Simulation summary

At the GGA-PBEsol level, orthorhombic PdNiGeSi(100) (space group Pmn2<sub>1</sub>, no. 31) (6.9 Å film) shows a mean distance to the nearest neighbour of 2.320 Å, a distance between the film's outermost nuclei of 5.190 Å and a shortest distance between two atoms of 2.261 Å.